Task: estimate the rVV10 result for monoclinic Zr2SnMoTe8 (space group P2/m) (remark: not the ground state).
Answer: mean distance from Mo to its 8 nearest neighbours 3.066 Å and mean distance from Sn to its 8 nearest neighbours 3.234 Å

Task: estimate the PBE result for monoclinic Mo3Ni2 (space group C2/m).
Answer: mean distance from Mo to its 8 nearest neighbours 2.630 Å

Q: What does PBEsol give for monoclinic W2Co3Mo3 (space group C2)?
A: The mean distance from Mo to its 8 nearest neighbours is 2.641 Å and the mean distance from Co to its 8 nearest neighbours is 2.573 Å.